formula	space group	case	functional	perpendicular strain ε_⊥ along the (001) normal [%]
Fe2CrCSn	P4/mmm	+1% biaxial strain in the (001) plane	GGA-PBEsol	-0.430
Mg₂SnSiN₄	I-4	(001) in-plane biaxial strain of -4.5%	r²SCAN	5.449
Pt₄Ag₂InGa	P4/mmm	(001) in-plane biaxial strain of -1%	r²SCAN	1.340
Fe₄STe₃	P4mm	(001) in-plane biaxial strain of +3%	rev-vdW-DF2	-2.354
Ge₇Si	P-4m2	(001) in-plane biaxial strain of -1.6%	r²SCAN	1.147
Hf₃NbO₈	P-4m2	(001) in-plane biaxial strain of -1.5%	r²SCAN	0.785
Sr₂ZrPt₃Sb₄	P-4m2	(001) in-plane biaxial strain of +1.2%	r²SCAN	-1.401
LiHg₂InSe₂S₂	P-4	(001) in-plane biaxial strain of -1%	r²SCAN	1.329